Computed values

Task: estimate the r2SCAN result for ScMnPt₆ (P4/mmm).
Answer: net magnetic moment 0.58 μB per atom

Q: What does r2SCAN+rVV10 give for a (0001)-oriented surface of Sb₂TeI (R-3m)?
A: The surface energy is 0.13 J/m².

Q: What does r2SCAN give for ScB₃O₆ (Ibam)?
A: The bulk modulus is 166 GPa.

Task: estimate the r2SCAN result for a (100)-oriented surface of LiCN (Pnma).
Answer: surface energy 0.22 J/m²

Q: What does r2SCAN+DMFT at 600 K give for Cu3Mo2O9 (P-1)?
A: The magnetic ions' share of the states at the poorer edge of the gap by DMFT, taken as 0 if there is no gap or a wide band sets it is 45 %.

Q: What does r2SCAN give for Ba2P7Cl (P21/m)?
A: The calculated band gap is 1.75 eV.

Task: estimate the r2SCAN result for LaPd₂Ga₂ (P4/nmm).
Answer: calculated band gap 0.00 eV

Task: estimate the r2SCAN result for CeHfNi2 (Amm2).
Answer: calculated band gap 0.00 eV

Q: What does r2SCAN give for Ca₄Fe₉O₁₇ (C2)?
A: The formation energy is -2.10 eV per atom.

Task: estimate the PBEsol+DMFT at 600 K with a fixed double counting result for Mn₃C₂ (R-3c).
Answer: magnetic ions' share of the states at the poorer edge of the gap by DMFT, taken as 0 if there is no gap or a wide band sets it 0.00 %

Q: What does r2SCAN give for SrCaP₂ (P-62m)?
A: The shear modulus is 33 GPa and the Young's modulus is 82 GPa.

Task: estimate the r2SCAN result for In₂Nb₃S₆ (R32).
Answer: bulk modulus 31 GPa

Task: estimate the HSE06 result for Bi₂Al₄O₉ (Pbam).
Answer: calculated least direct gap 4.10 eV and calculated band gap with spin-orbit coupling 3.92 eV

Task: estimate the r2SCAN result for CoNi (R-3m).
Answer: calculated band gap 0.00 eV

Task: estimate the r2SCAN result for Ti₂Mn₄Al₃ (I4/mmm).
Answer: density 4.97 g/cm³, energy above competing phases 78 meV/atom, cohesive energy 3.93 eV/atom and states at Fermi level 0.50 per eV per atom

Q: What does r2SCAN give for Ba₃Ni₆V₂O₈(AsO₄)₄ (P1)?
A: The net magnetic moment is 0.00 μB per atom.

Task: estimate the diffusion Monte Carlo on cohesion (with LDA's fixed nodes, against r2SCAN) result for NaBO₂ (R-3c).
Answer: correction by diffusion Monte Carlo to the cohesive energy -0.02 eV per atom

Task: estimate the the RPA on the volume (on r2SCAN's orbitals) result for Li₅AlH₈ (Cmmm).
Answer: volume by the RPA 8.91 Å³ per atom

Q: What does r2SCAN give for Li₂CaSiSe₄ (I-42m)?
A: The shear modulus is 19 GPa and the Young's modulus is 50 GPa.

Task: estimate the r2SCAN+U result for Mn₅CrO₈ (C2/m).
Answer: calculated least direct gap 1.21 eV

Q: What does HSE06 give for tetragonal Sr₈Fe₈O₂₃ (remark: the magnetic order is undecided)?
A: The net magnetic moment is 0.41 μB per atom.

Q: What does r2SCAN+D4 give for Sb₈Se₃ (R-3m)?
A: The net magnetic moment is 0.00 μB per atom.

Task: estimate the r2SCAN result for TaVAl (Imma).
Answer: bulk modulus 171 GPa

Q: What does derived from diffusion Monte Carlo on cohesion (with LDA's fixed nodes) and from the RPA on formation and cohesion (on r2SCAN's orbitals) give for rock-salt NaCl (Fm-3m)?
A: The shortfall of the RPA's cohesive energy is 0.11 eV per atom.

Task: estimate the r2SCAN result for the (11-20) surface of KLiBeF4 (P63).
Answer: surface energy 0.46 J/m²

Task: estimate the PBEsol result for Sr₂NiRh₂ (Cmce).
Answer: bulk modulus 76 GPa

Task: estimate the r2SCAN+rVV10 result for Si2Te (Cmcm).
Answer: net magnetic moment 0.00 μB per atom

Q: What does r2SCAN give for CaPdGe3 (I4mm)?
A: The net magnetic moment is 0.00 μB per atom.

Task: estimate the r2SCAN result for a (102)-oriented surface of Mg₂HgZnS₄ (I-42m).
Answer: ionization potential 6.46 eV

Task: estimate the r2SCAN result for Hf3Se4 (Cmmm).
Answer: bulk modulus 93 GPa

Q: What does the RPA on a reaction (on r2SCAN's orbitals) give for SrNiH₆ (R-3m) (reaction: release_H2)?
A: The energy to give off H2 by the RPA is -0.93 eV per molecule.

Q: What does r2SCAN+rVV10 give for Tl₂TeBr₄ (I4/mmm)?
A: The density is 5.87 g/cm³, the energy above competing phases is 52 meV/atom and the cohesive energy is 2.54 eV/atom.